compound & symmetry & functional & formation energy [eV/atom] \\
\hline
In2BaTe4 & I422 & hybrid DFT (HSE06) & -0.9 \\